Compound & System & Functional & Interatomic distance r between Ta and its 5th–6th closest O atoms [Å] & Radial spring constant between tantalum and the 5th to 6th closest oxygen atoms [eV/Å²] \\
\hline
monoclinic Ga₂O₃ & Ta atom occupying a Ga lattice site, q = +2 defect at the Ga(oct) position & DFT (PBEsol) & 2.08 & 4.2 \\